Calculated properties

According to B3LYP-D4/C-PCM with no outer waters, [VO3F]2- in aqueous media (tetrahedral, singlet) has a bond length from V to F of 1.844 Å and a bond length from V to oxo of 1.671 Å.